Computed values

Si dangling-bond trap with three C back-bonds near the nitridated SiO2/4H-SiC interface on the polar faces, 0.7 Å into the 4H-SiC from interface 1, the Si face, (0001), of 4H-SiC against nitrided SiO2, total charge 0, reaction: Si-H → bare Si + H in a nearby bond by r²SCAN + transition-state theory with a kT/h prefactor (remark: one path at one site in one model; the bonds that change differ from those named; the same calculation in HSE06 missed its lab check) -> log10 kf (kf in s⁻¹, ZPE-corrected) at 125 °C -42.5, log10 kf (kf in s⁻¹, ZPE-corrected) at 400 °C -19.6, log10 of the ZPE-corrected reverse rate constant in s⁻¹ at 125 °C 8.7, log10 of the ZPE-corrected reverse rate constant in s⁻¹ at 400 °C 10.6
cubic diamond (C), N_C defect, charge state +1 by r²SCAN -> N displacement from the ideal lattice site 0.00 Å
the gas-phase ion-pair formation e⁻ + TaI5 → TaI4⁺ + I⁻ + e⁻ by ωB97M-V//ωB97X-D3(BJ) (remark: not checked against measurements) -> thermochemical threshold at 0 K 5.63 eV
gas-phase dissociative electron attachment e⁻ + MoO(OMe)2 → MoO(OMe)⁻ + OCH3 by r²SCAN-D4//ωB97X-D3(BJ) (remark: not checked against measurements; a ground state's spin is unsure) -> thermochemical threshold at 0 K 2.88 eV
one Bi atom on free-standing monolayer h-BN with a four-atom hole (one N and its three neighbours), where it lands by r²SCAN+rVV10 -> Bader charge of Bi 1.65 e, m_Hirshfeld(Bi) 0.01 μB, net magnetic moment (spin) 1 μB, minimum Bi–N distance 2.08 Å
monoclinic ZrO2 [P2_1/c, #14], H_i defect, spin state with total moment 0 μB for defect charge +1 and 1 μB for defect charge 0 by HSE06 (remark: one charge is never the lowest (negative U); from an extrapolated curve; such values missed their lab check) -> lattice relaxation energy in charge state 0, starting from the relaxed structure of charge state +1 0.65 eV, mean number of phonons emitted (Huang–Rhys factor) on relaxing in charge state 0 from the charge +1 geometry 13
Ru(0001) (clean surface), reaction [C2H3O2]* + HfCp(OMe)3 → OMe* + [C2H3O2]Hf(C5H5)(OMe)2* (HfCp(OMe)3 = (cyclopentadienyl)trimethoxohafnium) at a full inhibitor layer of acetic acid (bound by AcOH → C2H3O2* + ½ H2; 7.6 per nm²), less one molecule per cell,, supercell area 1.57 nm², p_gas = 10 Pa by transition-state theory on r²SCAN+rVV10 (remark: not checked against measurements; from a constrained structure, not a true saddle; with estimated vibrations) -> log10(A / s⁻¹) for the reaction from the adsorbed state at 250 °C 8.4, log10 of the rate constant from the adsorbed state in s⁻¹ at 250 °C 0.8
a-Si2N2O surface with 1.7 NH2 nm⁻², 3.4 OH nm⁻² and 3.4 NH nm⁻², inhibitor layer of (dimethylamino)trimethylsilane (bound by SiMe3(NMe2) + H* → SiC3H9* + C2H7N), cell footprint 1.18 nm² by rev-vdW-DF2//r²SCAN+rVV10 (remark: r2SCAN+rVV10 missed its lab check on layers' densities and losses; one patch of a glass that a learned potential made; the slab has a lower form) -> number of molecules per unit area at saturation (until sites run out or further molecules gain over 0.6 eV less than the first) 2.5 molecules per nm²